When Th₇Ni₃ (P6₃mc, hexagonal) is calculated with r2SCAN meta-GGA, the modulus of rigidity (G) is 28 GPa and the Young's modulus E is 75 GPa.

When LiUO2(AsO4)·4H2O (P4/n) is calculated with r²SCAN+D4, the density ρ is 3.62 g/cm³ and the E_hull (compound itself excluded from the hull) is -10 meV atom⁻¹.

We ran r2SCAN meta-GGA on the (111) surface of baddeleyite-type titanium dioxide (P2₁/c, monoclinic) and found that its surface energy γ is 1.11 J m⁻². Measurements on TiO2 (rutile, P42/mnm) find a mean surface energy of 2.2 J/m² (surface enthalpy).

When Mg₄N₂Se (Fd3̄m, cubic) is calculated with HSE06 hybrid DFT, the computed min. direct gap is 3.28 eV and the bandgap calculated with spin–orbit coupling (SOC) is 3.25 eV.

We ran r2SCAN meta-GGA on Sn₅B₂O₁₃ (P2, monoclinic) and found that its bulk modulus B_0 is 181 GPa.

We ran BEEF-vdW, on RPBE's structures on the (210) surface of BaPtSb (P213) (slab: large) and found that its energy of adsorption E_ad of hydrogen at the BEEF-vdW level is -0.05 eV, its CO adsorption energy (BEEF-vdW) is -0.73 eV and its BEEF-vdW adsorption energy difference E_ads(H) − E_ads(CO) is 0.69 eV.

We ran r²SCAN+U+rVV10 on the (001) surface of Cu5O5N (P-1) and found that its E_vac − E_VBM is 5.10 eV.

We ran r2SCAN meta-GGA on the (100) surface of zinc peroxide (Pa3̄, cubic) and found that its E_vac − E_VBM is 5.38 eV.

When AuScO₂ (R3̄m, rhombohedral) is calculated with r2SCAN meta-GGA, the volume is 13.8 Å3/atom.

When LaNiSi₂ (Cmcm, orthorhombic) is calculated with r2SCAN meta-GGA, the enthalpy of formation is -0.83 eV/atom.

When Ba₂CoSi (R3m, rhombohedral) is calculated with r2SCAN meta-GGA, the bulk modulus B_0 is 14 GPa.

We ran r2SCAN meta-GGA on the (11-20) surface of ScNbFeAl3 (R3m) and found that its electron work function is 4.29 eV.

We ran r2SCAN meta-GGA on the (110) surface of MgGaAlO₄ (Imma, orthorhombic) and found that its surface energy γ is 1.71 J m⁻².

When calcium orthotellurate (R3̄, rhombohedral) is calculated with G0W0 from r²SCAN, the quasi-particle gap from single-shot GW is 5.98 eV.

We ran HSE06 hybrid DFT on pyrite-type zinc diselenide and found that its computed min. direct gap is 1.93 eV.

When AgIn₇Ga₈Al₁₆O₄₈ (P2, monoclinic) is calculated with HSE06 hybrid DFT, the computed E_gap is 1.30 eV.